Computed values

amorphous HfO₂ surface at a coverage of 6.7 OH per nm², Hf atom (bonded to 4 F, and to 3 O of the surface) of intact adsorbed HfF4, θ = 0.84 nm⁻² | r²SCAN ΔSCF on r²SCAN+rVV10 geometries (remark: its lab check passed, but had no case like this; one small patch, and a learned potential made the glass; less sure for a transition metal in a compound) | core-level Hf 4f7/2 binding-energy shift (relative to the substrate's own line) 1.43 eV | initial-state part of the Hf 4f7/2 shift (relative to the substrate's own line) 0.97 eV | final-state (screening) part of the Hf 4f7/2 shift (relative to the substrate's own line) 0.46 eV